crystal  space group  system  functional  remark  result
Heusler TiCo₂Ge  -  -  DFT-PBEsol  -  plasma energy (carriers by spin, majority) 2.7 eV; states at Fermi level (carriers by spin, majority) 0.24 per eV per atom; electron phonon coupling lambda (carriers by spin, majority) 0.26; transport electron phonon coupling (carriers by spin, majority) 0.28
MgAg₂GeS₄  I4̄  at T = 300 K  DFT-r2SCAN  -  median free path (heat carriers) 6.9 nm; median speed (heat carriers) 1.5 km/s; median lifetime (heat carriers) 4.7 ps
spinel MgY₂S₄  -  at T = 300 K  DFT-r2SCAN  -  frequency below which heat is carried (50%) 46 cm-1; frequency below which heat is carried (90%) 111 cm-1
Pt₃Si  Pnma  at T = 300 K  DFT-r2SCAN  metallic, and in good metals electrons carry most of the heat; the lattice part leaves out scattering by electrons, so may be too high  electronic thermal conductivity by Wiedemann Franz at 300 K 20 W/(m K); lattice thermal conductivity 1.0 W/(m K); isotopically pure lattice thermal conductivity 1.0 W/(m K); lattice thermal conductivity in 100 nm grains 0.96 W/(m K); lattice thermal diffusivity 0.40 mm²/s; isochoric heat capacity 2.62 MJ/(m³ K); heat capacity weighted anharmonic linewidth percent of frequency 4.5